DFT results

Crystal & System & Method & Remark & Result \\
\hline
aqueous H$_{2}$O$_{2}$ oxidation of the Si–H bond in the SiGe model cluster Si(GeH$_{3}$)(SiH$_{3}$)$_{2}$–H & 3 further explicit waters, etchant at 1 mol/L, one-step oxidation & ωB97M-V/C-PCM//B3LYP-D4 & this method missed its lab check & Gibbs free energy of the reactant complex relative to the separated reactants at 25 °C 41.2 kJ mol⁻¹; ΔG of the product complex vs. separated reactants (25 °C) -375.1 kJ mol⁻¹ \\
aqueous-phase hydrolysis of the Si-N linkage by water in the Si(CH$_{3}$)$_{2}$(NH$_{2}$)-NHSiH$_{3}$ cluster representing SiCN & 3 further explicit waters, in pure water, direct path with no adduct & r²SCAN-D4/SMD//B3LYP-D4 & this method missed its lab check & Gibbs free energy of the reactant complex relative to the separated reactants at 25 °C 12.3 kJ mol⁻¹; Gibbs energy of activation Δ‡G at 25 °C referenced to the separated reactants (Si–O bond making, Si–N bond breaking, hydrogen transfer) 110.3 kJ mol⁻¹; ΔG of the product complex vs. separated reactants (25 °C) -23.1 kJ mol⁻¹ \\
aqueous-phase Ge–O bond cleavage by H2O in the Ge(OH)$_{3}$-OSiH$_{3}$ model cluster for the oxide of SiGe & 3 further explicit waters, in pure water, associative path & ωB97M-V/SMD//B3LYP-D4 & this method missed its lab check & Gibbs free energy of the reactant complex relative to the separated reactants at 25 °C 14.7 kJ mol⁻¹; G$_{rel}$ of the 1st TS (forming Ge–O bond, 25 °C, zero at separated reactants) 26.7 kJ mol⁻¹; ΔG of the first intermediate (adduct) vs. separated reactants at 25 °C 26.1 kJ mol⁻¹; G(INT2, adduct) − G(separated reactants) at 25 °C 51.8 kJ mol⁻¹; Gibbs free energy change for forming the third intermediate (adduct) from the isolated reactants at 25 °C 44.3 kJ mol⁻¹; ΔG of the product complex vs. separated reactants (25 °C) 23.9 kJ mol⁻¹ \\
Ge-Si bond oxidation in SiGe (modeled as a Ge(GeH$_{3}$)$_{2}$(OH)-SiH$_{3}$ cluster) by peracetic acid (PAA) in aqueous solution & 3 further explicit waters, etchant at 1 mol/L, multistep oxidation & ωB97M-V/SMD//B3LYP-D4 & this method missed its lab check & Gibbs free energy of the reactant complex relative to the separated reactants at 25 °C 15.0 kJ mol⁻¹; G$_{rel}$ (intermediate, scissile bond intact, 25 °C, zero at separated reactants) 53.9 kJ mol⁻¹; Gibbs energy of the second transition state relative to the separated reactants (Ge-O forms, Ge-Si breaks and O-O breaks, 25 °C) 68.6 kJ/mol; ΔG of the product complex vs. separated reactants (25 °C) -432.1 kJ mol⁻¹ \\
aqueous cleavage of the In-N bond of [In(OH)3-NH2]⁻ (a cluster model of InN in an alkali) by acid hydrolysis with H3O⁺ & 3 further explicit waters, etchant at 1 mol/L, hydrolysis & r²SCAN-D4/SMD//B3LYP-D4 & this method missed its lab check; includes the metal's uptake of water; the metal may hold too few waters & Gibbs free energy of the reactant complex relative to the separated reactants at 25 °C -123.8 kJ mol⁻¹; relative Gibbs free energy of the In–N cleavage TS at 25 °C (separated reactants = 0) -79.4 kJ mol⁻¹; ΔG of the product complex vs. separated reactants (25 °C) -105.6 kJ mol⁻¹ \\
aqueous cleavage of the Si-N bond of Si(OPO(OH)2)(OH)2-NHSiH3 (a cluster model of nitride in phosphoric acid) by acid hydrolysis with H3O⁺ & 3 further explicit waters, etchant at 1 mol/L, associative path & r²SCAN-D4/SMD//B3LYP-D4 & this method missed its lab check & Gibbs free energy of the reactant complex relative to the separated reactants at 25 °C 5.3 kJ mol⁻¹; G$_{rel}$ of the 1st TS (forming Si–O bond, 25 °C, zero at separated reactants) 18.9 kJ mol⁻¹; ΔG of the first intermediate (adduct) vs. separated reactants at 25 °C -2.1 kJ mol⁻¹; free energy of the hydrogen-transfer transition state TS2 with respect to the isolated reactants at 25 °C -1.6 kJ mol⁻¹; G(INT2, adduct) − G(separated reactants) at 25 °C -7.5 kJ mol⁻¹; G$_{rel}$ of the 3rd TS (Si-N bond-breaking step, T = 25 °C, zero at isolated reactants) 10.0 kJ mol⁻¹ \\
F⁻-induced Zr–N scission under aqueous conditions in the Zr(OH)$_{3}$-NHZr(OH)$_{3}$ cluster model of an oxidized zirconium nitride surface & 3 further explicit waters, etchant at 1 mol/L, a path on which the metal first binds the new group & PBE0-D3(BJ)/SMD//B3LYP-D4 & this method missed its lab check; includes the metal's uptake of water; the metal may hold too few waters; forms with a further bridge, which can be much lower, were left out & Gibbs free energy of the reactant complex relative to the separated reactants at 25 °C -101.3 kJ mol⁻¹; G$_{rel}$ of the 1st TS (forming Zr–F bond, 25 °C, zero at separated reactants) -80.1 kJ mol⁻¹; relative Gibbs energy ΔG of the intermediate (bond uncleaved, incoming non-water group bound to the metal, 25 °C, separated reactants as zero) -136.1 kJ mol⁻¹; ΔG$_{TS2}$ relative to the free reactants (Zr-N breaking, T = 25 °C) -85.8 kJ mol⁻¹; ΔG of the product complex vs. separated reactants (25 °C) -172.7 kJ mol⁻¹ \\
aqueous cleavage of the Si-O bond of Si(CH3)3-OSiH3 (a cluster model of a low-k organosilicate) by acetic acid & 3 further explicit waters, etchant at 1 mol/L, associative path & PBE0-D3(BJ)/SMD//B3LYP-D4 & this method missed its lab check & Gibbs free energy of the reactant complex relative to the separated reactants at 25 °C 24.2 kJ mol⁻¹; G$_{rel}$ of the 1st TS (forming Si–O bond, 25 °C, zero at separated reactants) 118.9 kJ mol⁻¹; Gibbs free energy of the intermediate (adduct) relative to the separated reactants at 25 °C 115.3 kJ mol⁻¹; ΔG of the product complex vs. separated reactants (25 °C) 47.2 kJ mol⁻¹ \\